First-principles data

With optB86b-vdW, we obtain for Li2HfZnIn2 [I4mm] (remark: doubtful: it includes the strain energy of another functional's geometry) an energy relative to the composition-weighted average of Li₂HfZn₃ and Li₂HfIn₃ in their P4/mmm forms of -3.267 meV atom⁻¹.